formula, symmetry, case, theory, remark, result
Al₇BN₈, "Cm, #8", "interstitial titanium atom, an ordered alloy", DFT (r2SCAN), -, Bader charge of the Ti atom in charge state +4 2.00 e; Bader charge of the Ti atom in charge state 0 1.65 e; Bader charge of the Ti atom in charge state -1 1.65 e; Bader charge of the Ti atom in charge state -2 1.65 e
gallium nitride, -, "gold substituting for gallium, charge 0, spin 1, about Cs symmetry, nucleus: Ga with 4 N at 1.94 to 1.95 Å, 3.23 Å from the atom with the most spin", r²SCAN on HSE06 geometries, the ground state is unsure, ⁶⁹Ga quadrupole coupling constant 6.28 MHz; Voronoi spin population of the atom 0.001 electrons
"amorphous multicomponent oxide with In, Ga and Zn cations in a mole ratio of 3:1:2", -, "O atom (bonded to 1 In, 1 Ga and 1 Zn; 3.61 Å from the defect) at an O vacancy (charge 0; the missing O was bonded to 3 In; nearest metals In at 1.9 Å, In at 1.9 Å, In at 2.3 Å, Zn at 3.5 Å and Zn at 3.5 Å)", HSE06 on r²SCAN geometries, such values missed their lab check; a learned potential made the glass, NQCC C_Q for ¹⁷O 5.44 MHz
beta-silicon nitride, "P6₃/m, #176", "boron substituting for silicon adjacent to a silicon-on-nitrogen antisite defect, charge +1, spin 1/2, on the N site with 3 Si at a mean 1.73 Å, about C1 symmetry, nucleus: Si with 3 N at 1.70 to 1.73 Å and 1 Si at 2.21 Å, 2.21 Å from the atom with the most spin", PBEsol on HSE06 geometries, the isotropic part lacks core polarization, ²⁹Si isotropic hf coupling (A_xx + A_yy + A_zz)/3 -24.0 MHz; axial component b of the ²⁹Si hyperfine tensor (A∥ = a + 2b) -3.18 MHz
palladium silicide, "P6̄2m, #189", "palladium diffusion via vacancies, self-diffusion, rich limits set by the pure elements or spontaneous vacancies, ignoring other compounds", optB86b-vdW on r²SCAN geometries, the same calculation in r2SCAN missed its lab check; diffusion in real samples may be far faster, Pd-rich activation energy for diffusion via equilibrium vacancies 2.65 eV; Si-rich activation energy for diffusion via equilibrium vacancies 1.64 eV
SiI surface species on C54-TiSi₂(131) with Si and Ti in the outermost layer (axis lengths a < b < c), -, -, optB88-vdW//rev-vdW-DF2, "the same calculation in rev-vdW-DF2 missed its lab check; some starts fell apart, so it may be short-lived", "formation energy relative to SiH₄(g), HI(g) and H₂(g) -2.31 eV"
diffusion of the interstitial N along the coincidence interface of NiAl(110) with Ta-terminated WC-type TaN(0001), -, "matched at 13:20 surface cells, rotated by 16.1°, TaN strained by 1.5% and -0.6%", RPBE, the same calculation in r2SCAN missed its lab check; an idealized interface, energy change on moving the defect from bulk NiAl to the boundary (negative if energetically favourable) -2.63 eV
amorphous HfAl₂O₅ with one added Ni atom, -, "charge +2, mean over cells", r²SCAN+rVV10 on r²SCAN geometries, not checked against measurements; a learned potential made the glass; a lower path may be missing, barrier to diffuse 10 Å from its lowest-energy site 2.31 eV
zircon (ZrSiO₄), -, "yttrium substituting for zirconium adjacent to yttrium substituting for zirconium, charge -1, spin 1/2, about Cs symmetry, nucleus: Zr with 8 O at 2.12 to 2.30 Å, 4.1 Å from the atom with the most spin", r²SCAN on HSE06 geometries, -, ⁹¹Zr quadrupole coupling constant C_Q -22.6 MHz; Voronoi spin population of the atom -0.001 electrons
"amorphous multicomponent oxide with In, Ga and Zn cations in a mole ratio of 4:1:1", -, "O atom (bonded to 3 In; 3.04 Å from the defect) at an O vacancy with one H 4.0 Å away (charge -1; as H on metal; the missing O was bonded to 4 In; the metals nearest to the vacant site are In at 1.7 Å, In at 1.9 Å, In at 2.0 Å, Zn at 3.7 Å and Ga at 3.8 Å)", HSE06 on r²SCAN geometries, "such values missed their lab check; a learned potential made the glass; metals trap two of the electrons, and in HSE06 such forms are almost never as stable as charge +1", NQCC C_Q for ¹⁷O 5.94 MHz
hafnium nitride, "Fm3̄m, #225", "in tension along [111], other stresses relaxed", DFT (r2SCAN), past the first instability in r2SCAN, lateral strain in the [11̄0] direction at 35% elongation -4.1 %; lateral strain in the [11̄0] direction at 37.5% elongation -4.0 %; lateral strain in the [11̄0] direction at 40% elongation -3.9 %; lateral strain in the [11̄0] direction at 42.5% elongation -4.0 %; lateral strain in the [11̄0] direction at 45% elongation -4.0 %; lateral strain in the [11̄0] direction at 47.5% elongation -4.1 %
a bilayer of MoSSe (Se-Mo-S from the bottom) on MoSSe (S-Mo-Se from the bottom) with its upper layer shifted 1/6 of the cell's long diagonal from AbA AbA stacking, -, "under a vertical pressure of 1 GPa, sites lettered from the bottom, anions in capitals, AbA BcB is at 1/3", r²SCAN+rVV10, not checked against measurements, ΔE (ΔH under pressure) vs. AbA BcB stacking 57.92 meV per unit cell; interlayer spacing d (between the facing atomic planes) 3.496 angstrom; potential step (top vacuum minus bottom vacuum) -8.2 mV
single Au atom adsorbed on Ir(100), -, -, transition-state theory on RPBE with r²SCAN+rVV10's prefactor, the same calculation in r2SCAN+rVV10 missed its lab check on barriers, per-path rate constant for hopping in the lowest-barrier direction at 25 °C 37000 s⁻¹; per-path rate constant for hopping in the lowest-barrier direction at 100 °C 1.3e+06 s⁻¹; per-path rate constant for hopping in the lowest-barrier direction at 250 °C 7.6e+07 s⁻¹; per-path rate constant for hopping in the lowest-barrier direction at 400 °C 7.2e+08 s⁻¹
iodine transfer to the surface (TaI₂* → TaI* + I*) on Al-terminated Al₃Ta(110) with an initial Al adatom density of 17.2 nm⁻², -, 1.4 nm² cell, r²SCAN+rVV10//rev-vdW-DF2, "this method puts whole depositions too far uphill; the surface itself rearranges; an adsorbed state may be short-lived; the products may have a lower form, or attract", ΔE_r (each adsorbed species calculated separately) 0.36 eV
gas-phase protolysis MoH2(EtCp)2 + CH3OH → MoH2(CH3O)(EtCp) + EtCpH, -, EtCpH: 1-ethylcyclopentadiene, ωB97X-D3(BJ), -, internuclear separation of the reacting Mo–C bond in the first reactant 2.22 angstrom; Mayer bond order of the first reactant's reacting molybdenum–carbon bond 2.37; q_Hirshfeld(Mo) in the first reactant 0.35 e; r(H-O) for the reacting bond of reactant 2 0.96 angstrom; BO_Mayer(H–O) of the reacting bond in reactant 2 0.98
gaseous AlH2(nBu), -, name: butyldihydridoaluminium, binary-encounter-Bethe (BEB) theory on G0W0 levels//ωB97X-D3(BJ), not checked against measurements, "σ_ion (total, electron impact, 70 eV) 15.8 Å²; σ_ion (total, electron impact, 100 eV) 15.1 Å²; σ_ion (total, electron impact, 200 eV) 11.6 Å²; σ_ion (total, electron impact, 500 eV) 6.60 Å²; σ_ion (total, electron impact, 1000 eV) 3.96 Å²"
"surface-fluorinated wurtzite ZnO(101̄0), θ(F) = 11.9 nm⁻²", -, "ligand transfer F* + CH3COCl → Cl* + CH3COF, which hands Cl to a top Zn atom (originally bonded to 4 F and 1 O), 1.34 nm² cell", r²SCAN+rVV10, "the surface is metastable, as it has a lower form", "zero-point contribution to the energy of the transition state above the separated reactants 0.00 eV; reaction ZPE change, ΔZPE_rxn (separated products minus separated reactants) 0.02 eV"
M-phase (P21/c) ZrO₂ (001) film with 6 layers of metal ions and vacuum on both sides, -, "2×1 cell, bare, doped with 2 Nd for Zr and 1 O vacancy per 54 Å² cell, dopants in the second cation layer", r²SCAN on r²SCAN+rVV10 geometries, the same calculation in r2SCAN+rVV10 missed its lab check; includes a lasting rearrangement of the host; the doped film is only metastable with the dopants in the middle; includes a rearrangement of a face with the dopants in the middle, Nd dopant segregation energy from the center of the film (negative favors segregation) -0.557 eV per Nd
α-cristobalite SiO₂(101) with an F coverage of 4.9 nm⁻², -, "etch step (*O)2SiF2 + Cl(g) → (*O)SiClF2 + *O• (Cl• breaking the Si-O back bond, from the Si side; once the site has reacted with 1 HF), 1.63 nm² cell", r²SCAN+rVV10, this method missed its lab check on barriers; semilocal DFT tends to lower or remove radicals' barriers; without the halogen atom's spin-orbit coupling, E_TS relative to the separated reactants 1.22 eV
baddeleyite (zirconia), -, "chromium substituting for zirconium, charge -2, spin 2, about C1 symmetry, nucleus: Cr with 4 O at 1.98 to 2.12 Å, part of the defect and with the most spin", hybrid DFT (HSE06), not checked against measurements, ⁵³Cr quadrupolar coupling constant C_Q -9.50 MHz; asymmetry parameter of the electric-field-gradient (EFG) tensor 0.39
molybdenum disilicide, "I4/mmm, #139", niobium hopping between interstitial positions, PBEsol on r²SCAN geometries, not checked against measurements, "migration energy in the (001) plane 1.63 eV; upper bound on the migration barrier for three-dimensional diffusion 3.37 eV; ΔE (true interstitial − most stable form, on a host atom's site) 0.40 eV; interstitial migration energy E_m along a path that never takes a substitutional site 1.23 eV"
Si2N2O, Cmc21, "F on O's site next to P on Si's site, charge -1, spin 1/2, about C1 symmetry, nucleus: Si with 1 O at 1.63 Å and 3 N at 1.71 to 1.75 Å, 3.09 Å from the atom with the most spin", DD-PBE0 on HSE06 geometries, this charge is never the stable one; the isotropic part lacks core polarization, ²⁹Si isotropic hf coupling (A_xx + A_yy + A_zz)/3 -84.7 MHz; axial component b of the ²⁹Si hyperfine tensor (A∥ = a + 2b) -3.81 MHz
the reaction CoO(tmeda)* → CoO* + tmeda* on Co(0001), -, tmeda: tetramethylethylenediamine, r²SCAN+rVV10//rev-vdW-DF2, this method puts whole depositions too far uphill, ΔE_r (each adsorbed species calculated separately) 1.09 eV
amorphous indium zinc oxide with an atomic In:Zn ratio of 1:1, -, "O atom (neighbours In at 2.05 Å (which has 5 O), In at 2.09 Å (5 O), In at 2.21 Å (6 O)), defect-free, quenched sample 7, 1 eV broadening, energy scale calibrated to ZnO's measured peak", LAK with a full core hole on r²SCAN geometries, not checked against measurements; a learned potential made the glass, cross section at the 1st of 4 maxima in the O K-edge NEXAFS spectrum 0.78 Mb; O K-edge XAS peak cross-section (peak 2 of 4) 0.66 Mb; O K-edge XANES intensity at the top of peak 3 of 4 (as a cross section) 0.59 Mb; O K-edge absorption cross section at the 4th of 4 peaks 0.42 Mb